SiO2 on Si(001) under 1.5% biaxial compression, Si atom (bonded to 2 O at 1.65 Å and 2 Si at 2.31 to 2.37 Å; 0.7 Å into the amorphous SiO2 from the interface) in a stack by r²SCAN ΔSCF on HSE06 geometries (remark: atoms' shifts narrowly missed their lab check; one small model of the interface; the frozen core made Si's shifts 12% too large in test molecules; includes this model's interface dipole) -> Si 2p BE shift (reference: mean Si⁰ peak position inside the Si layer) 1.93 eV
SiO2 on the polar faces of 4H-SiC, Si atom (bonded to 3 O at 1.61 to 1.64 Å and 1 C at 1.90 Å; 2.4 Å from the defect's centre; 1.2 Å into the amorphous SiO2 from the interface at the C face (000-1) of 4H-SiC) at interstitial C (charge -1; spin moment 1 μB; 1.8 Å into the amorphous SiO2 from the interface at the C face (000-1) of 4H-SiC) in a stack by HSE06 ΔSCF (remark: atoms' shifts narrowly missed their lab check; one small model of the interface; the mean of any spin-split line; the frozen core made Si's shifts 12% too large in test molecules; includes this model's interface dipole) -> ΔBE(Si 2p) vs. the interior average of defect-free 4H-SiC 0.65 eV
elemental silicon (Si), copper–boron defect pair (Cu_i–B_Si), charge 0, atom: Si with 1 B at 2.16 Å, 3 Si at 2.37 to 2.45 Å and 1 Cu at 2.48 Å, 2.2 Å from the defect by PBEsol ΔSCF on r²SCAN geometries (remark: such values missed their lab check; one k-point can split like atoms by about 0.3 eV; the frozen core may make Si's shifts 10 to 20% too large) -> Si 2p XPS chemical shift relative to the defect-free host 0.20 eV
4H-carborundum, boron substituting for silicon (B_Si), 4H polytype, charge -1, on the Si site with 4 C at 1.89 to 1.90 Å, atom: Si with 4 C at 1.88 to 1.91 Å, 3.0 Å from the defect by HSE06 ΔSCF on r²SCAN geometries (remark: such values missed their lab check; the frozen core may make Si's shifts 10 to 20% too large) -> Si 2p core-level shift relative to the same site in the perfect crystal -0.50 eV, ΔEB(Si 2p) relative to the perfect-crystal Si site average -0.48 eV